r²SCAN ΔSCF on r²SCAN+rVV10 geometries predicts that a Cl atom (bonded to W) of intact adsorbed WOCl4 on clean NiSi(010) (Pnma setting, b the shortest axis) (surface coverage 0.89 nm⁻²) (remark: its lab check passed, but had no case like this; the thin slab distorts; the surface is metastable, as it has a lower form; at best metastable, as a reacted form is lower; a charge-transfer final state, so the main line may lie higher) has a BE(Cl 2p3/2) relative to the Fermi edge with single-line experimental calibration of 197.89 eV.